Calculated properties

[DFT-PBEsol] NaLiAu2Br4 (P2/m): mixing enthalpy with respect to R-3m LiAuBr2 and R-3m NaAuBr2 = 7.592 meV/atom
[DFT-r2SCAN] Na3LiAu4Br8 (R-3m): mixing enthalpy with respect to R-3m LiAuBr2 and R-3m NaAuBr2 = 4.829 meV/atom